First-principles data

barium telluride (space group #221) / hybrid DFT (HSE06) / unit-cell edge length a: 4.224 Å / density ρ: 5.839 g/cm3 / nearest-neighbor distance averaged over all atoms: 3.658 Å / average bond length from Te to its 8 closest atoms: 3.658 Å [measured: BaTe (phase not stated): density 5.13 g/cm³ (cubic)]
FeSi2 (space group Cmce), Br substituting for Fe (site 1 of 2), 6.25% Br / DFT (r2SCAN) / unit-cell edge length a: 10.09 Å / b lattice parameter: 7.754 Å / unit cell dimension c: 7.823 Å / ⟨dNN⟩ (dopant site, 8-fold coordination): 2.594 Å / per-atom volume change ΔV/V0: 4.333 %
CoGaGe (space group #62), substitutional Ir on the Co site, substitution level 1/8 / DFT (r2SCAN) / unit-cell edge length a: 7.847 Å / b lattice parameter: 4.038 Å / unit cell dimension c: 5.610 Å / ⟨dNN⟩ (dopant site, 10-fold coordination): 2.582 Å / per-atom volume change ΔV/V0: 2.963 %
Bi₂S₂Se (space group #71) / hybrid DFT (HSE06) / unit-cell edge length a: 4.090 Å / b lattice parameter: 5.530 Å / unit cell dimension c: 13.23 Å
Ga5Al2As7 (space group Imm2), Zn substituting for Ga (site 3 of 3), 1 in 10 / DFT (r2SCAN) / unit-cell edge length a: 4.000 Å / b lattice parameter: 28.12 Å / unit cell dimension c: 5.661 Å / ⟨dNN⟩ (dopant site, 4-fold coordination): 2.445 Å / per-atom volume change ΔV/V0: -0.190 %
chalcopyrite ZnSnAs2 (space group I-42d), Mg substituting for Zn, 1 in 8 / DFT (r2SCAN) / unit-cell edge length a: 5.895 Å / unit cell dimension c: 11.78 Å / ⟨dNN⟩ (dopant site, 4-fold coordination): 2.577 Å / per-atom volume change ΔV/V0: 1.138 %
La₂Zr₂GeO₉ (space group #12), substitutional F on the O site (site 7 of 7), substitution level 1/18 / DFT (r2SCAN) / unit-cell edge length a: 17.73 Å / b lattice parameter: 6.117 Å / unit cell dimension c: 7.786 Å / ⟨dNN⟩ (dopant site, 2-fold coordination): 2.290 Å / per-atom volume change ΔV/V0: -0.130 %
In₂AlP₃ (space group #21) / hybrid DFT (HSE06) / unit-cell edge length a: 5.761 Å / b lattice parameter: 17.24 Å / unit cell dimension c: 5.749 Å
Mg₁₂PtIn₃ (space group #123), substitutional Cd on the In site (site 2 of 2), substitution level 1/6 / DFT (r2SCAN) / unit-cell edge length a: 4.368 Å / unit cell dimension c: 17.51 Å / ⟨dNN⟩ (dopant site, 12-fold coordination): 3.136 Å / per-atom volume change ΔV/V0: -0.290 %
FeIn2Se4 (space group I-42m), Li substituting for Fe, 1 in 5 / DFT (r2SCAN) / unit-cell edge length a: 5.799 Å / unit cell dimension c: 11.60 Å / ⟨dNN⟩ (dopant site, 4-fold coordination): 2.546 Å / per-atom volume change ΔV/V0: -0.218 %
CaScCuS3 (space group Cmcm), Pb substituting for Sc, 1 in 6 / DFT (r2SCAN) / unit-cell edge length a: 3.775 Å / b lattice parameter: 12.56 Å / unit cell dimension c: 9.979 Å / ⟨dNN⟩ (dopant site, 6-fold coordination): 2.867 Å / per-atom volume change ΔV/V0: 3.894 %
LaCu₂GaGe (space group #107) / DFT (r2SCAN) / unit-cell edge length a: 4.244 Å / unit cell dimension c: 10.11 Å
ScAu5 (space group P-62m), Ga substituting for Au (next to 10 Au and 2 Sc), 1 in 30 / DFT (r2SCAN) / unit-cell edge length a: 5.028 Å / unit cell dimension c: 4.871 Å / ⟨dNN⟩ (dopant site, 12-fold coordination): 2.904 Å / per-atom volume change ΔV/V0: -0.274 %
LaNi₆Ge₄ (space group #187), substitutional In on the Ge site (9-fold site), substitution level 1/12 / DFT (r2SCAN) / unit-cell edge length a: 6.819 Å / unit cell dimension c: 3.892 Å / ⟨dNN⟩ (dopant site, 9-fold coordination): 2.575 Å / per-atom volume change ΔV/V0: 1.872 %
NaMgSO4F (space group C2/c) / DFT (r2SCAN) / unit-cell edge length a: 6.604 Å / b lattice parameter: 8.544 Å / unit cell dimension c: 7.026 Å
Y2InAlN4 (space group Pm), Pb substituting for Al, 1 in 4 / DFT (r2SCAN) / unit-cell edge length a: 5.530 Å / b lattice parameter: 3.662 Å / unit cell dimension c: 6.300 Å / ⟨dNN⟩ (dopant site, 4-fold coordination): 2.422 Å / per-atom volume change ΔV/V0: 3.356 %
ordered Mg₀.₂₅Cd₀.₇₅Te (space group #8) / DFT (r2SCAN) / unit-cell edge length a: 17.11 Å / b lattice parameter: 4.621 Å / unit cell dimension c: 7.990 Å
Ba2YTaO6 (space group I4/m), Hf substituting for Y, 1 in 4 / DFT (r2SCAN) / unit-cell edge length a: 5.938 Å / unit cell dimension c: 8.429 Å / ⟨dNN⟩ (dopant site, 6-fold coordination): 2.119 Å / per-atom volume change ΔV/V0: -1.514 %
SrPd₂Ga (space group #12), substitutional Zn on the Ga site (site 2 of 2), substitution level 1/9 / DFT (r2SCAN) / unit-cell edge length a: 9.892 Å / b lattice parameter: 5.712 Å / unit cell dimension c: 8.857 Å / ⟨dNN⟩ (dopant site, 6-fold coordination): 2.586 Å / per-atom volume change ΔV/V0: -0.181 %
Cs₂Rb₂OBr₂ (space group #139) / DFT (r2SCAN) / unit-cell edge length a: 5.514 Å / unit cell dimension c: 17.98 Å
Hg₃SSe₂ (space group #9), substitutional Zn on the Hg site (site 3 of 3), substitution level 1/18 / DFT (r2SCAN) / unit-cell edge length a: 7.425 Å / b lattice parameter: 12.87 Å / unit cell dimension c: 7.432 Å / ⟨dNN⟩ (dopant site, 4-fold coordination): 2.448 Å / per-atom volume change ΔV/V0: -1.486 %
Y5Si3 (space group P63/mcm), Ta substituting for Y (15-fold site), 1 in 20 / DFT (r2SCAN) / unit-cell edge length a: 8.413 Å / unit cell dimension c: 6.305 Å / ⟨dNN⟩ (dopant site, 15-fold coordination): 3.385 Å / per-atom volume change ΔV/V0: -2.582 %
Mg₂CdZnO₄ (space group #121), substitutional Bi on the Cd site, substitution level 1/8 / DFT (r2SCAN) / unit-cell edge length a: 4.723 Å / unit cell dimension c: 9.296 Å / ⟨dNN⟩ (dopant site, 4-fold coordination): 2.237 Å / per-atom volume change ΔV/V0: 1.242 %
CdZn5Te6 (space group R3), Al substituting for Zn (site 3 of 3), 1 in 20 / DFT (r2SCAN) / unit-cell edge length a: 7.588 Å / unit cell dimension c: 21.55 Å / ⟨dNN⟩ (dopant site, 4-fold coordination): 2.661 Å / per-atom volume change ΔV/V0: 0.826 %